Simulation summary

At the GGA-PBEsol level, CaMg5P4 (P-3m1) (+1.6% biaxial strain in the (0001) plane) shows a mean atomic volume of 20.6 Å³ per atom.
According to r2SCAN meta-GGA, GaInO$_{3}$ (R32, No. 155) has a lattice constant a of 5.268 Å, a c-axis length of 13.91 Å, a ρ of 6.929 g/cm^3 and a nearest-neighbor distance averaged over all atoms of 2.026 Å.